Simulation summary

Task: estimate the r2SCAN result for trigonal MgGeSe2 [P-3m1, trigonal].
Answer: formation energy from the elements -0.73 eV/atom

Task: estimate the r2SCAN+U result for orthorhombic NiHgF2 [Fdd2, orthorhombic].
Answer: formation energy from the elements -1.48 eV/atom

Q: What does r2SCAN give for tetragonal ZnNi9As2 [I4/mmm, tetragonal]?
A: The formation energy from the elements is -0.11 eV/atom.

Q: What does r2SCAN+U+rVV10 give for monoclinic PdFe2TlBr8 [Cm, monoclinic]?
A: The formation energy from the elements is -0.62 eV/atom.

Q: What does r2SCAN+rVV10 give for C30H22Co2N4O10 [P-1]?
A: The formation energy from the elements is -0.32 eV/atom.

Q: What does r2SCAN+rVV10 give for triclinic Hg2BiRbBr8 [P-1, triclinic]?
A: The formation energy from the elements is -0.85 eV/atom.

Task: estimate the r2SCAN result for orthorhombic HfGaCuSe3 [Cmcm, orthorhombic].
Answer: formation energy from the elements -0.85 eV/atom

Q: What does r2SCAN give for monoclinic GaKP2S7 [C2, monoclinic]?
A: The formation energy from the elements is -0.61 eV/atom.

Task: estimate the r2SCAN+rVV10 result for trigonal Nb3OBr7 [P3m1, trigonal].
Answer: formation energy from the elements -1.28 eV/atom

Q: What does r2SCAN give for orthorhombic BiPdMg2 [Pmma, orthorhombic]?
A: The formation energy from the elements is -0.38 eV/atom.

Q: What does r2SCAN give for monoclinic VTi3Mg2S8 [Cm, monoclinic]?
A: The formation energy from the elements is -1.54 eV/atom.

Task: estimate the r2SCAN result for hexagonal AgLi2As [P63/mmc, hexagonal].
Answer: formation energy from the elements -0.55 eV/atom

Task: estimate the r2SCAN result for tetragonal AuIrMg2 [P4/mmm, tetragonal].
Answer: formation energy from the elements -0.48 eV/atom

Task: estimate the r2SCAN+rVV10 result for monoclinic Sn3Bi2S6 [C2/m, monoclinic].
Answer: formation energy from the elements -0.45 eV/atom

Task: estimate the r2SCAN result for rhombohedral RhAlO2 [R-3m, rhombohedral].
Answer: formation energy from the elements -2.17 eV/atom

Q: What does r2SCAN+rVV10 give for monoclinic GaHgCl3 [P21, monoclinic]?
A: The formation energy from the elements is -1.09 eV/atom.

Q: What does r2SCAN+rVV10 give for MnSn3Se4 [Cmmm]?
A: The formation energy from the elements is -0.51 eV/atom.

Task: estimate the r2SCAN result for tetragonal NpBa2O4 [I4/mmm, tetragonal].
Answer: formation energy from the elements -3.23 eV/atom

Task: estimate the r2SCAN+rVV10 result for orthorhombic Sn4InSe5 [Immm, orthorhombic].
Answer: formation energy from the elements -0.45 eV/atom

Q: What does r2SCAN give for monoclinic Cr5SrS8 [Cm, monoclinic]?
A: The formation energy from the elements is -1.20 eV/atom.

Q: What does r2SCAN give for cubic ordered Rb0.25Li0.75US3 [Im-3, cubic]?
A: The formation energy from the elements is -1.53 eV/atom.

Task: estimate the r2SCAN+U+rVV10 result for trigonal MnCaTlCl6 [P-3, trigonal].
Answer: formation energy from the elements -1.73 eV/atom

Task: estimate the r2SCAN result for Nb6RhPd [Pm-3].
Answer: formation energy from the elements -0.24 eV/atom

Task: estimate the r2SCAN result for orthorhombic RbNbO9S2 [Pnma, orthorhombic].
Answer: formation energy from the elements -1.97 eV/atom

Task: estimate the r2SCAN result for monoclinic In2Cu5S7 [C2, monoclinic].
Answer: formation energy from the elements -0.50 eV/atom

Q: What does r2SCAN give for Mg2RhIrO6 [R3]?
A: The formation energy from the elements is -1.69 eV/atom.

Task: estimate the r2SCAN+U result for triclinic Fe6OF11 [P1, triclinic].
Answer: formation energy from the elements -2.44 eV/atom

Q: What does r2SCAN+rVV10 give for Hg3MnS4 [Pmn21]?
A: The formation energy from the elements is -0.42 eV/atom.

Task: estimate the r2SCAN result for cubic AlCuPtIr [F-43m, cubic].
Answer: formation energy from the elements -0.58 eV/atom

Q: What does r2SCAN give for tetragonal AuCu12Pt3 [P4/mmm, tetragonal]?
A: The formation energy from the elements is -0.14 eV/atom.

Q: What does r2SCAN give for monoclinic Cm3AsS5Cl2 [Cc, monoclinic]?
A: The formation energy from the elements is -1.88 eV/atom.

Task: estimate the r2SCAN result for Ca2MgSnN [P4/mmm].
Answer: formation energy from the elements -0.82 eV/atom